DFT results

| formula | space group | theory | result |
|---|---|---|---|
| rock-salt rubidium iodide | - | r²SCAN+rVV10 | electron occupation of the 4p subshell per rubidium atom 6.0; centroid of the occupied Rb 4p PDOS (E_VBM = 0) -9.37 eV; electron occupation of the 5p subshell per iodine atom 5.8; centroid of the occupied I 5p PDOS (E_VBM = 0) -0.45 eV |
| orthorhombic SrAg₂Ga | Pnma, no. 62 | DFT-r2SCAN | electron occupation of the 4d subshell per silver atom 9.8; occupied Ag 4d band centre relative to E_F -5.17 eV; electron occupation of the 4s subshell per gallium atom 1.5; occupied Ga 4s band centre relative to E_F -6.43 eV; electron occupation of the 4p subshell per gallium atom 3.0; occupied Ga 4p band centre relative to E_F -2.25 eV |
| orthorhombic In₄SnSe₇ | Pmn2₁, no. 31 | r²SCAN+rVV10 | electron occupation of the 4p subshell per selenium atom 4.5; centroid of the occupied Se 4p PDOS (E_VBM = 0) -2.30 eV |
| LiBaTiF6 | C2/c | r²SCAN+U | electron occupation of the 5p subshell per barium atom 5.9; centroid of the occupied Ba 5p PDOS (E_VBM = 0) -12.79 eV; electron occupation of the 3d subshell per titanium atom 1.9; centroid of the occupied Ti 3d PDOS (E_VBM = 0) -3.70 eV; electron occupation of the 2p subshell per fluorine atom 5.7; centroid of the occupied F 2p PDOS (E_VBM = 0) -5.71 eV |
| Zr2Cr4Ga3N3 | C2/c | DFT-r2SCAN | electron occupation of the 4p subshell per gallium atom 2.4; occupied Ga 4p band centre relative to E_F -4.12 eV; electron occupation of the 2p subshell per nitrogen atom 4.1; occupied N 2p band centre relative to E_F -6.17 eV |
| cubic Ti₆In₂H | Fm3̄m, no. 225 | DFT-r2SCAN | electron occupation of the 1s subshell per hydrogen atom 1.2; occupied H 1s band centre relative to E_F -6.71 eV |
| monoclinic Ba₂GaSnN | P2₁/m, no. 11 | r²SCAN+rVV10 | electron occupation of the 5p subshell per barium atom 6.0; occupied Ba 5p band centre relative to E_F -13.54 eV; electron occupation of the 4s subshell per gallium atom 1.1; occupied Ga 4s band centre relative to E_F -6.76 eV; electron occupation of the 4p subshell per gallium atom 1.8; occupied Ga 4p band centre relative to E_F -2.93 eV |
| Zn4GaAl5 | C2/m | DFT-r2SCAN | electron occupation of the 3d subshell per zinc atom 9.9; occupied Zn 3d band centre relative to E_F -7.97 eV; electron occupation of the 4s subshell per gallium atom 1.2; occupied Ga 4s band centre relative to E_F -6.03 eV; electron occupation of the 4p subshell per gallium atom 2.4; occupied Ga 4p band centre relative to E_F -4.46 eV |
| tetragonal Mg₃HfIr₄ | P4/mmm, no. 123 | DFT-r2SCAN | electron occupation of the 5d subshell per hafnium atom 3.1; occupied Hf 5d band centre relative to E_F -3.08 eV; electron occupation of the 5d subshell per iridium atom 8.4; occupied Ir 5d band centre relative to E_F -2.34 eV |
| monoclinic La₄CuIn | C2/c, no. 15 | DFT-r2SCAN | electron occupation of the 5d subshell per lanthanum atom 2.3; occupied La 5d band centre relative to E_F -1.21 eV; electron occupation of the 4f subshell per lanthanum atom 0.1; occupied La 4f band centre relative to E_F -0.90 eV; electron occupation of the 3d subshell per copper atom 9.7; occupied Cu 3d band centre relative to E_F -3.24 eV |
| orthorhombic La₃Ag₂Zn₃ | Cmcm, no. 63 | DFT-r2SCAN | electron occupation of the 5d subshell per lanthanum atom 2.5; occupied La 5d band centre relative to E_F -1.72 eV; electron occupation of the 4f subshell per lanthanum atom 0.2; occupied La 4f band centre relative to E_F -1.31 eV; electron occupation of the 4d subshell per silver atom 9.7; occupied Ag 4d band centre relative to E_F -5.26 eV |
| tetragonal V₅MoAl₂ | I4/mmm, no. 139 | DFT-r2SCAN | electron occupation of the 3d subshell per vanadium atom 3.9; occupied V 3d band centre relative to E_F -1.71 eV; electron occupation of the 4d subshell per molybdenum atom 5.4; occupied Mo 4d band centre relative to E_F -2.52 eV; electron occupation of the 3p subshell per aluminum atom 2.5; occupied Al 3p band centre relative to E_F -3.05 eV |
| monoclinic YBi₂InO₆ | P2₁/c, no. 14 | DFT-r2SCAN | electron occupation of the 5s subshell per indium atom 0.6; centroid of the occupied In 5s PDOS (E_VBM = 0) -5.23 eV; electron occupation of the 5p subshell per indium atom 0.7; centroid of the occupied In 5p PDOS (E_VBM = 0) -3.63 eV; electron occupation of the 2p subshell per oxygen atom 5.0; centroid of the occupied O 2p PDOS (E_VBM = 0) -2.38 eV |
| Cu2MgO4 | I41/amd | DFT-r2SCAN | electron occupation of the 3d subshell per copper atom 9.0; centroid of the occupied Cu 3d PDOS (E_VBM = 0) -2.94 eV; electron occupation of the 2p subshell per oxygen atom 5.1; centroid of the occupied O 2p PDOS (E_VBM = 0) -3.02 eV |
| tetragonal MgAl₂GeN₄ | I4̄2m, no. 121 | DFT-r2SCAN | electron occupation of the 2p subshell per nitrogen atom 4.6; centroid of the occupied N 2p PDOS (E_VBM = 0) -2.13 eV |
| rhombohedral Sc₄Pt₂AgAu | R3̄m, no. 166 | DFT-r2SCAN | electron occupation of the 5d subshell per gold atom 9.6; occupied Au 5d band centre relative to E_F -5.46 eV |